Calculated properties

Q: What does DLPNO-CCSD(T)/CBS//B3LYP-D4 plus ωB97M-V/SMD solvation with no outer waters give for the aqueous equilibrium [Hg(C2H5NO2)(OH)]⁺ + C2H4NO2⁻ + H2O ⇌ [Hg(C2H4NO2)2(H2O)2] (ligand, in any protonation state: glycinate) (remark: the same calculation in ωB97M-V/SMD missed its lab check; the method's mean absolute error on like measurements is 9.5 log units)?
A: The log10 of the complex formation constant at 25 °C is 8.8.

Q: What does r²SCAN-D4/SMD//B3LYP-D4 with no outer waters give for the aqueous equilibrium [SnCl(H2O)3]⁺ + Cl⁻ ⇌ [SnCl2(H2O)] + 2 H2O (remark: the same calculation in ωB97M-V/SMD missed its lab check; the method's mean absolute error on like measurements is 10.1 log units)?
A: The log10 of the complex formation constant at 25 °C is 10.7.